Q: What does rev-vdW-DF2 give for the reaction AlH(Me-amd)* → Al(Me-amd)* + H* on Co(0001) (Me-amd: N,N'-dimethylacetamidinate) (remark: this method puts whole depositions too far uphill)?
A: The reaction energy for separately adsorbed reactants and products is -0.12 eV.

Q: What does RPBE//r2SCAN+rVV10 give for the etch step ClF3(g) → ClF2 (on 1 Ge) + F (on 1 Ge) (ClF3 breaking its Cl-F bond) on clean Ge(100)-p(2×2) surface with buckled dimers (1.28 nm² cell) (remark: not checked against measurements)?
A: The energy of reaction (infinitely separated reactants to product) is -4.38 eV.

Q: What does r2SCAN+rVV10 give for the reaction SiMe2(nOct)(NMe2) → C12H28NSi* + H* (by C-H scission; SiMe2(nOct)(NMe2) = (dimethylamino)dimethyl(octyl)silane) on bare W(110) (1.48 nm² cell) (remark: not checked against measurements)?
A: The reaction energy with the products still adsorbed and the surface annealed, referenced to the separated reactants is -3.09 eV.

Task: estimate the HSE06-D3(BJ)//r2SCAN+rVV10 result for the etch step *TiBr + HBr(g) → *TiBr-Br + H (on 1 O) (HBr splitting its H-Br bond; once the site has reacted with 1 HBr) on clean TiO2(110) (rutile) (1.15 nm² cell) (remark: not checked against measurements; other bonds change too; sensitive to the slab's thickness; the product isn't quite the equation's).
Answer: product energy with respect to the separated reactants -0.65 eV

Task: estimate the RPBE//r2SCAN+rVV10 result for the ligand transfer O* + Hhfac → O-H* + hfac*, which hands hfac to a top Ga atom (originally bonded to 3 O) on bare (010) surface of β-Ga2O3 (1.37 nm² cell) (remark: not checked against measurements; the surface is metastable, as it has a lower form).
Answer: product energy with respect to the separated reactants -1.42 eV and reaction energy (from the separated reactants to the product, in the surface's lowest form found) -1.09 eV

Task: estimate the r2SCAN+rVV10//rev-vdW-DF2 result for the surface reaction HCN(a) → CH(a) + N(a) on the Si termination of hexagonal MoSi2(10-11) (remark: not checked against measurements).
Answer: reaction energy for separately adsorbed reactants and products 0.18 eV

Task: estimate the rev-vdW-DF2//r2SCAN+rVV10 result for the reaction O-H* + (O)2Hf(NEtMe)2* → (O)3Hf(NEtMe)* + HNEtMe (later ligand exchange; following O-H* + Hf(NEtMe)4 → O-Hf(NEtMe)3* + HNEtMe and then O-H* + O-Hf(NEtMe)3* → (O)2Hf(NEtMe)2* + HNEtMe; the grafted Hf is bonded to three O of the surface) on hydroxylated monoclinic HfO2(001), with 7.6 bridging OH per nm² (1.06 nm² cell) (remark: not checked against measurements; may be largely strain).
Answer: reaction energy including product desorption 0.59 eV, pre-desorption reaction energy (to adsorbed products) -0.55 eV and desorption energy E_des (gaseous product) 1.14 eV

Q: What does RPBE//rev-vdW-DF2 give for the elementary step MoCl5* + SiI3* → MoCl4* + SiClI3* on Si-terminated Mo3Si(110) (remark: this method puts whole depositions too far uphill)?
A: The reaction energy for separately adsorbed reactants and products is 0.02 eV.

Q: What does r2SCAN+rVV10 give for the reaction O-H* + MoO2Cl2 → O-MoO2Cl* + HCl at a full inhibitor layer of butanethiol (bound by BuSH + OH* → C4H9S* + H2O; 3.1 per nm²), less one molecule per cell, on OH-terminated amorphous Ta2O5 (4.7 OH nm⁻²) (1.27 nm² cell) (remark: not checked against measurements; one patch of a glass that a learned potential made; the separated products may be too high; the slab has a lower form)?
A: The reaction energy to the fully separated products, referenced to the separated reactants is -0.30 eV.

Q: What does optB88-vdW//rev-vdW-DF2 give for HCHO(a) → HCO(a) + H(a) on CoSi(100)-Co/Si (remark: not checked against measurements)?
A: The reaction energy for separately adsorbed reactants and products is 0.15 eV.

Task: estimate the r2SCAN+rVV10//rev-vdW-DF2 result for the MoO(NH3)Cl4(ad) → MoO(HCl)(NH2)Cl3(ad) step on the Mo/N termination of β-Mo2N(001) (remark: this method puts whole depositions too far uphill; may include the slab's own magnetism).
Answer: reaction energy for separately adsorbed reactants and products 1.74 eV

Task: estimate the optB88-vdW//r2SCAN+rVV10 result for the reaction O-H* + MoOF4 → O-MoOF3* + HF on disordered RuO2 layer on Ru(0001), with 3.8 OH per nm² (a model of ruthenium's native oxide) (1.57 nm² cell) (remark: not checked against measurements; its electronic state is in doubt; one patch of a glass that a learned potential made).
Answer: energy of the adsorbed products relative to the separated reactants -1.06 eV, reaction energy to the fully separated products, referenced to the separated reactants -0.64 eV, net reaction energy with reactants and products at infinite separation and the surface annealed -0.91 eV and desorption energy E_des of the gas-phase product 0.42 eV